Compound  System  Functional  Remark  BDE at 0 K [eV]
the gas-phase dissociation GaH2Et → GaHEt + H  -  CCSD(T)//ωB97X-D3(BJ)  not checked against measurements  3.43
the gas-phase dissociation TaO(NH2)3 → Ta(NH2)3 + O  -  B2GP-PLYP-D3(BJ)//ωB97X-D3(BJ)  not checked against measurements  8.52
the gas-phase dissociation PMe2 → PMe + CH3  -  CCSD(T)//ωB97X-D3(BJ)  not checked against measurements  2.83
gas-phase dissociation MoCl4(NCMe) → MoCl3(NCMe) + Cl  NCMe: acetonitrile  r²SCAN-D4//ωB97X-D3(BJ)  not checked against measurements  3.60
gas-phase dissociation Nb(NtBu)Cl3 → Nb(NtBu)Cl2 + Cl  -  ωB97M-V//ωB97X-D3(BJ)  not checked against measurements  4.51
splitting of a free FeOBr molecule into neutral FeBr and O fragments  -  PBE0-D3(BJ)//ωB97X-D3(BJ)  not checked against measurements; a ground state's spin is unsure  4.47
gas-phase dissociation ZrCl(OMe)2 → ZrCl(OMe) + OCH3  -  CCSD(T)//ωB97X-D3(BJ)  not checked against measurements; a ground state's spin is unsure  5.36
gas-phase dissociation CF3CH=CHF → CF3 + CHF=CH  parent molecule: (E)-1,3,3,3-tetrafluoropropene  r²SCAN-D4//ωB97X-D3(BJ)  not checked against measurements  4.43
gas-phase dissociation Co(acac)2 → Co(acac) + acac  acac: acetylacetonato  B2GP-PLYP-D3(BJ)//ωB97X-D3(BJ)  not checked against measurements; spin-contaminated; an electronic state is unsure  5.14
the gas-phase dissociation GaMeCl2 → GaMeCl + Cl  -  r²SCAN-D4//ωB97X-D3(BJ)  not checked against measurements  4.34
Pd(CO)3(g) dissociating to Pd(CO)2(g) and CO(g)  -  PBE0-D3(BJ)//ωB97X-D3(BJ)  not checked against measurements  0.79
SnF3(OH)(g) dissociating to SnF3(g) and OH(g)  -  B2GP-PLYP-D3(BJ)//ωB97X-D3(BJ)  not checked against measurements  3.62
C3H6(g) dissociating to C2H3(g) and CH3(g)  parent molecule: propene  ωB97M-V//ωB97X-D3(BJ)  not checked against measurements  4.33
BH3(NH3)(g) dissociating to BH3(g) and NH3(g)  -  r²SCAN-D4//ωB97X-D3(BJ)  not checked against measurements  1.24
splitting of a free SiHBr molecule into neutral SiBr and H fragments  -  PBE0-D3(BJ)//ωB97X-D3(BJ)  not checked against measurements  2.92
ZrCl2(OH)(g) dissociating to ZrCl2(g) and OH(g)  -  CCSD(T)//ωB97X-D3(BJ)  not checked against measurements  5.77